First-principles data

Formula, Symmetry, Theory, Remark, Result
HfZrS4, C2/m, hybrid DFT (HSE06), -, calculated widest gap near the Fermi level 1.714 eV; calculated gap between filled and empty levels 1.714 eV
TaNbV2O10, Pm, LAK, doubtful, hole mass (harmonic mean over directions) 3.487 m_e